HSE06+D3(BJ) run on ScGeTe3 in P-31m finished: elastic stiffness c13 = 16.46 GPa, elastic stiffness c33 = 43.77 GPa, elastic stiffness c44 = 18.13 GPa, Poisson's ratio (Voigt–Reuss–Hill average) = 0.227
PBEsol run on Cd3Be4S6Se in R3m finished: elastic stiffness c13 = 47.24 GPa, elastic stiffness c33 = 167.9 GPa, elastic stiffness c44 = 27.92 GPa, Poisson's ratio (Voigt–Reuss–Hill average) = 0.307, longitudinal acoustic velocity (polycrystalline average) = 5.293 km/s, polycrystalline transverse sound velocity = 2.792 km/s
PBEsol run on LiGeP in P3m1, no. 156 finished: elastic stiffness c13 = 14.78 GPa, elastic stiffness c33 = 52.10 GPa, elastic stiffness c44 = 11.49 GPa, Poisson's ratio (Voigt–Reuss–Hill average) = 0.254, longitudinal acoustic velocity (polycrystalline average) = 4.745 km/s, polycrystalline transverse sound velocity = 2.724 km/s
HSE06 run on europium zinc gallium silicide (EuZn2GaSi) in I4mm, no. 107 finished: elastic stiffness c13 = 33.15 GPa, elastic stiffness c33 = 142.1 GPa, elastic stiffness c44 = 65.03 GPa, maximum local spin moment = 6.959 μ_B, Poisson's ratio (Voigt–Reuss–Hill average) = 0.168, longitudinal acoustic velocity (polycrystalline average) = 4.584 km/s
HSE06 run on LaPdMnGe2 in I-4m2 finished: elastic stiffness c13 = 67.93 GPa, elastic stiffness c33 = 150.4 GPa, elastic stiffness c44 = 66.59 GPa, maximum local spin moment = 4.299 μ_B, Poisson's ratio (Voigt–Reuss–Hill average) = 0.255, longitudinal acoustic velocity (polycrystalline average) = 4.795 km/s
BLYP run on Ca-Au-Ag compound Ca2AuAg in P4/mmm, no. 123 finished: elastic stiffness c13 = 33.17 GPa, elastic stiffness c33 = 69.76 GPa, elastic stiffness c44 = 25.98 GPa, Poisson's ratio (Voigt–Reuss–Hill average) = 0.285, longitudinal acoustic velocity (polycrystalline average) = 3.491 km/s, polycrystalline transverse sound velocity = 1.914 km/s
rev-vdW-DF2 run on ZrTiAg in I4mm finished: elastic stiffness c13 = 100.3 GPa, elastic stiffness c33 = 143.8 GPa, elastic stiffness c44 = 70.37 GPa, Poisson's ratio (Voigt–Reuss–Hill average) = 0.322, longitudinal acoustic velocity (polycrystalline average) = 4.889 km/s, polycrystalline transverse sound velocity = 2.505 km/s
PBEsol run on Ba2Cs2AsSb in P4mm, no. 99 finished: elastic stiffness c13 = 10.88 GPa, elastic stiffness c33 = 25.87 GPa, elastic stiffness c44 = 2.63 GPa, Poisson's ratio (Voigt–Reuss–Hill average) = 0.332, longitudinal acoustic velocity (polycrystalline average) = 2.172 km/s, polycrystalline transverse sound velocity = 1.088 km/s
LDA run on Nb-Cu compound NbCu in P4/mmm, no. 123 finished: elastic stiffness c13 = 155.3 GPa, elastic stiffness c33 = 266.5 GPa, elastic stiffness c44 = 115.0 GPa, Poisson's ratio (Voigt–Reuss–Hill average) = 0.359, longitudinal acoustic velocity (polycrystalline average) = 5.503 km/s, polycrystalline transverse sound velocity = 2.582 km/s
PBEsol run on BaNaSF in P4/nmm, no. 129 finished: elastic stiffness c13 = 30.74 GPa, elastic stiffness c33 = 60.64 GPa, elastic stiffness c44 = 24.69 GPa, Poisson's ratio (Voigt–Reuss–Hill average) = 0.278, longitudinal acoustic velocity (polycrystalline average) = 4.275 km/s, polycrystalline transverse sound velocity = 2.370 km/s
BEEF-vdW run on Cs2GeCl5I in I4mm, no. 107 finished: elastic stiffness c13 = 7.61 GPa, elastic stiffness c33 = 11.98 GPa, elastic stiffness c44 = 6.30 GPa, Poisson's ratio (Voigt–Reuss–Hill average) = 0.285, longitudinal acoustic velocity (polycrystalline average) = 2.235 km/s, polycrystalline transverse sound velocity = 1.225 km/s
PBEsol run on strontium aluminum carbide (SrAl2C2) in P-3m1, no. 164 finished: elastic stiffness c13 = 48.77 GPa, elastic stiffness c33 = 256.4 GPa, elastic stiffness c44 = 100.5 GPa, Poisson's ratio (Voigt–Reuss–Hill average) = 0.165, longitudinal acoustic velocity (polycrystalline average) = 8.134 km/s, polycrystalline transverse sound velocity = 5.153 km/s
PBEsol run on lithium aluminum selenide in R-3m, no. 166 finished: elastic stiffness c13 = 19.70 GPa, elastic stiffness c33 = 82.53 GPa, elastic stiffness c44 = 28.82 GPa, Poisson's ratio (Voigt–Reuss–Hill average) = 0.207, longitudinal acoustic velocity (polycrystalline average) = 4.929 km/s, polycrystalline transverse sound velocity = 2.997 km/s
PBEsol run on dimanganese phosphide in P4/nmm, no. 129 (remark: not the ground state) finished: elastic stiffness c13 = 99.29 GPa, elastic stiffness c33 = 344.8 GPa, elastic stiffness c44 = 102.4 GPa, maximum local spin moment = 2.151 μ_B, Poisson's ratio (Voigt–Reuss–Hill average) = 0.295 [measured: Mn2P (hexagonal, P-62m): ordered moment = 1.68 μB (for Mn, 4.2 K, Mn II site)]
PBEsol run on beryllium cadmium zinc telluride (BeCdZn2Te4) in R3m, no. 160 finished: elastic stiffness c13 = 30.03 GPa, elastic stiffness c33 = 97.93 GPa, elastic stiffness c44 = 19.19 GPa, Poisson's ratio (Voigt–Reuss–Hill average) = 0.303, longitudinal acoustic velocity (polycrystalline average) = 3.726 km/s, polycrystalline transverse sound velocity = 1.982 km/s
PBEsol run on AlGa2BAs4 in I-42m, no. 121 finished: elastic stiffness c13 = 58.35 GPa, elastic stiffness c33 = 127.0 GPa, elastic stiffness c44 = 65.94 GPa, Poisson's ratio (Voigt–Reuss–Hill average) = 0.239, empirical-model Hv = 7.930 GPa, longitudinal acoustic velocity (polycrystalline average) = 5.570 km/s